We ran r2SCAN+U shifted to the HSE06 gap on MoCr2NaF8 (space group C2/m, monoclinic) and found that its n(0) is 1.53, its optical dielectric constant is 2.36, its refractive index at 589 nm is 1.55, its optical anisotropy Δn in the long-wavelength limit is 0.029, its birefringence Δn at 589 nm is 0.034 and its Abbe number is 34.